DFT results

| compound | symmetry | system | theory | remark | result |
|---|---|---|---|---|---|
| AgCuAu₂Sn₂(110) | Cmme | slab thickness = 10.6 Å | HISS | doubtful: it includes the strain energy of another functional's geometry | surface energy 0.7 J m-2 |
| MnAuO₃(100) | P2₁/m | slab thickness = 8.9 Å | PBEsol | not the ground state | largest single-site spin moment (m_max) 3.128 Bohr magnetons |
| YAu₂Si₂ | I4/mmm | Sn at the Si position, sublattice concentration 1/10 | r2SCAN | - | electronic density of states near the Fermi level (within about 0.4 eV) 0.232 states/eV per atom |
| ZrNb₃Ti₂Ge₄ | Amm2 | - | MS1 | - | electronic density of states near the Fermi level (within about 0.4 eV) 0.423 states/eV per atom |
| Bi₃Sb₃S₂Te₇ | P1 | two-dimensional (2D) nanosheet, layer count 2 | HSE06+D3 | doubtful | ionization potential (IP) 5.1 eV |
| Zr₄CuAs | P4/mcc | Au at the Cu position, sublattice concentration 1/4 | PBEsol | - | electronic density of states near the Fermi level (within about 0.4 eV) 0.863 states/eV per atom |
| Fe₄Rh₅Zn(110) | P4/mmm | slab thickness = 6.3 Å | PBEsol | - | surface energy 2.2 J m-2 |
| Ta8Pt | Fmmm | (001) surface, 20.5 Å film | HSE06 | - | work function Φ 4.8 eV |